formula	space group	case	method	remark	magnetic moment per atom [μ_B/atom]
SrPuO4	R-3m	(11-20) surface, 3.9 Å film	r2SCAN	-	0.33
tetragonal PtCoFe6	P4/mmm	-	SCAN	-	2.42
orthorhombic ordered Hf2Ir2CoNiAl1.5Ga0.5	Fmm2	-	r2SCAN	-	0.18
CeSb	Fm-3m	(001) surface, 12.5 Å film	optPBE-vdW	-	0.43
CuPt6Co5	-	film, in (010) orientation,, about 11 Å thick ({110} on the underlying tetragonal axes), with Ni for the outermost Co	PBEsol	-	0.76
MgLa2FeSe6	R-3	-	rMS-RPBEl	-	0.14
(0 1 0) orthorhombic Fe2Ti4As3 surface	Amm2	11.1 Å film	r2SCAN+rVV10	doubtful	0.43
(11-20) trigonal RuVBaO6 surface	P312	10.2 Å film	HSE06	not the ground state	0.11
MnPd4Al5	P4/mmm	(101) surface, 11.8 Å film	LDA	-	0.18
(0 1 0) monoclinic CrTl2AgCl6 surface	C2/m	13.8 Å film	r2SCAN	-	0.30
trigonal CoPtGe	P3m1	-	r2SCAN	doubtful: it relaxed to a cell whose proportions differ from the given one's by over 8%	0.40
tetragonal PdCrMo2N	P4/mmm	-	LDA	-	0.21
(0 1 0) orthorhombic Ga2Co3Mn surface	Cmmm	11.9 Å film	HSE06	doubtful: the cells may be in different spin or electronic states, so their differences needn't come from the stated change	1.27
(1 1 0) orthorhombic GaCr2V2Se8 surface	Imm2	10.1 Å film	r2SCAN	-	0.69
Mg2MnSe3	Imm2	(100) surface, 4.2 Å film	HSE12	not the ground state	0.83
tetragonal NiSc5Mg4	P4/mmm	-	PBEsol	-	0.00
Pb2RuBiO6	-	(001) film, about 8 Å thick (on the ordered crystal's own axes), with Ba for the outermost Pb	HSE06	-	0.30
orthorhombic InPt4Fe3	Pmmm	-	HSE06	-	1.42
CsCrTe2	R-3m	(11-20) surface, 4.1 Å film	r2SCAN+rVV10	-	0.75
(1 1 0) cubic CoMoSi surface	F-43m	5.8 Å film	LDA	-	0.00
(1 1 0) tetragonal Co3ZrHf2 surface	P4/mmm	4.4 Å film	PBEsol	-	0.00
(1 1 0) orthorhombic CrSnAgSe3 surface	Cmcm	10.8 Å film	HSEsol	-	0.50
cubic MoNiSrBaO6	F-43m	-	PBEsol+U	-	0.20
Mn4CuS8	F-43m	(001) surface, 9.2 Å film	r2SCAN	not the ground state	1.00